Calculated properties

Lu3TaO4N2 (space group P1)
functional: HSE
volume: 13.6 Å³ per atom